Computed values

Within the RPA on two polymorphs, larnite (Ca<sub>2</sub>O<sub>4</sub>Si) is found to have a random-phase approximation (RPA) correction to the energy with respect to the initial structure of 0.0 meV/atom, an E<sub>RPA</sub> − E<sub>RPA</sub>(start) of 0.0 meV/atom and a decrease in energy relative to the starting polymorph on applying the RPA of 0.0 meV/atom.